PET-MAD-S 1.6 (machine-learned potential) predicts that Sr<sub>4</sub>ZrTi<sub>3</sub>O<sub>12</sub> [Pmmm] (+1% biaxial strain in the (010) plane) has an energy difference ΔE with respect to the unstrained lattice of 2.761 meV/atom and an average in-plane stress (tensile positive) of 3.408 GPa.
PET-MAD-S 1.6+D3(BJ) (machine-learned potential) predicts that ruthenium tetroxide [C2/c] (-0.75% biaxial strain in the (100) plane) has an energy difference ΔE with respect to the unstrained lattice of 0.127 meV/atom and an average in-plane stress (tensile positive) of -0.178 GPa.
WC predicts that zinc-blende boron phosphide (+2.4% biaxial strain in the (001) plane, other dimensions held) has an energy difference ΔE with respect to the unstrained lattice of 17.22 meV/atom and an average in-plane stress (tensile positive) of 9.268 GPa.
PBEsol predicts that K<sub>5</sub>CuSe<sub>3</sub> [P-62m] (+0.75% biaxial strain in the (0001) plane) has an energy difference ΔE with respect to the unstrained lattice of 0.517 meV/atom and an average in-plane stress (tensile positive) of 0.363 GPa.